Computed values

Crystal	Symmetry	Case	Theory	Remark	Surface energy [J/m2]
Ag3CuAl2 (110) surface	P4mm	8.6 Å film	DFT (LDA)	doubtful: it includes the strain energy of another functional's geometry	1.24
Sc4RhGa3 (110) surface	P4/mmm	11.6 Å film	MS0	doubtful: it includes the strain energy of another functional's geometry	1.37
Ba2AuSi (11-20) surface	R3m	8.9 Å film	DFT (r2SCAN)	-	0.53
Au2AgZn4 (0001) surface	R-3m	20.7 Å film	DFT (PBEsol)	-	0.95